Within DFT (LDA), the neutral Ag self-interstitial in Cu3Ag4 (R3m) (28-atom simulation cell) is found to have a density of states N(E) averaged over approximately E_F ± 0.4 eV of 0.279 states/eV per atom. Within SCAN+rVV10, a neutral Fe interstitial in Fe9O10 (P-1) (38-atom cell) (remark: not the ground state) is found to have a density of states N(E) averaged over approximately E_F ± 0.4 eV of 0.359 states/eV per atom, a spin polarization near the Fermi level of -99.95 %, a net magnetic moment of the simulation cell (spin only) of 78 μB and a highest spin magnetic moment among all atomic sites of 3.763 μB. rock-salt ZrN (Fm-3m) was studied in rev-vdW-DF2, where its density of states N(E) averaged over approximately E_F ± 0.4 eV equals 0.325 states/eV per atom. Ag11CdY6Sr12 (Amm2) was studied in HSE12s, where its density of states N(E) averaged over approximately E_F ± 0.4 eV equals 0.757 states/eV per atom. Te-site As (site 2 of 6) in BiSb2GaTe6 (P1) (1-in-18 replacement) was studied in rVV10 (remark: doubtful: the cells may differ in a second way, such as a distortion that only some of them made, so their differences needn't come from the stated change), where its density of states N(E) averaged over approximately E_F ± 0.4 eV equals 0.345 states/eV per atom. Within r2SCAN+D3(BJ), Mo-site Bi (site 2 of 2) in ReMo2ZrS8 (Pmm2) (1-in-4 replacement) is found to have a density of states N(E) averaged over approximately E_F ± 0.4 eV of 0.366 states/eV per atom. Within DFT (LDA), Hf-site Sr in Hf2S (P63/mmc) (1-in-16 replacement) is found to have a density of states N(E) averaged over approximately E_F ± 0.4 eV of 0.449 states/eV per atom. A neutral Ta-on-Hf antisite in HfTa3C4 (Cmmm) (32-atom cell) was studied in DFT-HSE06, where its density of states N(E) averaged over approximately E_F ± 0.4 eV equals 0.255 states/eV per atom.